{"formula": "Nb2Mo3(100) surface", "sg": "C2/m", "case": "13.0 Å slab", "xc": "GGA-PBEsol", "work function Φ [eV]": 4.1}
{"formula": "ordered Zr0.5Ti0.5Te2", "case": "atomically thin sheet", "xc": "GGA-PBE", "work function Φ [eV]": 4.8}
{"formula": "CoWP(010) surface", "sg": "Pnma", "case": "5.6 Å slab", "xc": "GGA-PBE", "work function Φ [eV]": 4.9}
{"formula": "ZrPtGe2(100) surface", "sg": "Pmn21", "case": "4.1 Å slab", "xc": "PW91", "work function Φ [eV]": 4.3}
{"formula": "PdPb2", "sg": "I4/mcm", "case": "(101) surface, 4.4 Å film", "xc": "GGA-PBEsol", "work function Φ [eV]": 4.1}
{"formula": "body-centered cubic Mo(001) surface", "case": "9.4 Å slab", "xc": "RPBE", "work function Φ [eV]": 3.7, "experiment": "work function 4.53 eV (bcc, single crystal, (001) face)"}
{"formula": "Hf2Zr2CN3(11-20) surface", "sg": "R3m", "case": "8.1 Å slab", "xc": "r²SCAN", "work function Φ [eV]": 3.0}
{"formula": "Nb4AlTe8(001) surface", "sg": "F-43m", "case": "5.6 Å slab", "xc": "revPBE", "work function Φ [eV]": 4.7}
{"formula": "bcc V(110) surface", "case": "6.4 Å slab", "xc": "GGA-PBEsol", "work function Φ [eV]": 4.9, "experiment": "V (Im-3m): work function 4.11 eV (approximate, photoelectric threshold)"}
{"formula": "Sc2TaNbN4(11-20) surface", "sg": "P-6m2", "case": "4.6 Å slab", "xc": "GGA-PBE", "work function Φ [eV]": 3.4}
{"formula": "NbS2", "sg": "P-3m1", "case": "atomically thin sheet, 4-layer stack", "xc": "PBE+D2", "work function Φ [eV]": 5.4}
{"formula": "TiGeSb", "case": "(100)-oriented film, ~7 Å thick, outermost Sb replaced by Lu", "xc": "GGA-PBEsol", "work function Φ [eV]": 3.4}
{"formula": "NiCuSe2S2", "sg": "P2/m", "case": "(110) surface, 11.6 Å film", "xc": "LDA", "work function Φ [eV]": 5.1}
{"formula": "B19 MoIr(001) surface", "sg": "Pmma", "case": "14.4 Å slab", "xc": "r²SCAN", "work function Φ [eV]": 5.0}
{"formula": "Ni2CuAl3(010) surface", "sg": "Cmmm", "case": "6.1 Å slab", "xc": "GGA-PBEsol", "work function Φ [eV]": 4.7}
{"formula": "MoGeSi", "sg": "I4mm", "case": "(100) surface, 9.8 Å film", "xc": "GGA-PBEsol", "work function Φ [eV]": 4.8}
{"formula": "Cr3S4-type FeTi2S4(001) surface", "case": "10.5 Å slab", "xc": "GGA-PBE", "work function Φ [eV]": 4.6}
{"formula": "Ag3Sn(100) surface", "sg": "Pmmn", "case": "9.5 Å slab", "xc": "r2SCAN+D3(BJ)", "work function Φ [eV]": 4.5}
{"formula": "MnP(100) surface", "sg": "Pnma", "case": "10.3 Å slab", "xc": "GGA-PBEsol", "work function Φ [eV]": 4.9}
{"formula": "delafossite AgInO2", "sg": "R-3m", "case": "(10-10) surface, 4.8 Å film", "xc": "PW91", "work function Φ [eV]": 5.6}
{"formula": "LaYAl6(11-20) surface", "sg": "P-6m2", "case": "16.1 Å slab", "xc": "GGA-PBEsol", "work function Φ [eV]": 3.7}
{"formula": "NbN", "case": "(10-10)-oriented film, ~8 Å thick, outermost Nb replaced by Zr", "xc": "LDA", "work function Φ [eV]": 3.0}
{"formula": "Fe2Ni2AsP(11-20) surface", "sg": "R-3m", "case": "3.7 Å slab", "xc": "PW91", "work function Φ [eV]": 4.3}
{"formula": "B27 TiSi(100) surface", "case": "6.5 Å slab", "xc": "GGA-PBEsol", "work function Φ [eV]": 3.0}